Simulation summary

* TiN (titanium(III) nitride) in Fm-3m, #225, close-packed ledge of type B (triangular microfacet) on the (111) surface, N-terminated,, single-height unreconstructed steps separated by 13.8 Å terraces on (332), edge termination ranked second in stability by PBEsol at the centre of the chemical potential window, lowest coordination number 2 on N, surplus of 0.33 N atoms per period with respect to bulk and terraces: PBEsol additional missing neighbours per period along the step compared with the terraces (within 2.53 Å) 2, unit cell length along the step edge 2.98 angstrom, step height h 2.43 angstrom